r2SCAN+D3(BJ) predicts that MgRuPdIn intermetallic (F-43m) (-1.6% biaxial strain in the (111) plane) has a DOS near E$_{F}$ (about ±0.2 eV) of 0.376 states/eV per atom, a mean carrier speed at the Fermi energy of 6.197 10⁵ m/s, an E(ε) − E(0) of 8.158 meV per atom and a mean in-plane stress (negative in compression) of -5.312 GPa.